Calculated properties

formula, case, method, remark, mean Cl-Ru ICOHP (added Cl bonded to 1 Al and 2 Ru) [eV], mean Cl-Ru bond order ICOBI (added Cl bonded to 1 Al and 2 Ru), mean Cl-Al ICOHP (added Cl bonded to 1 Al and 2 Ru) [eV], mean Cl-Al bond order ICOBI (added Cl bonded to 1 Al and 2 Ru)
"initially bare RuAl(110), after adsorbing 1.0 Cl per nm²", 1.00 nm² cell, r2SCAN+rVV10, from a provisional projection; r2SCAN+rVV10's magnetism here may be an artefact, -1.66, 0.25, -3.78, 0.45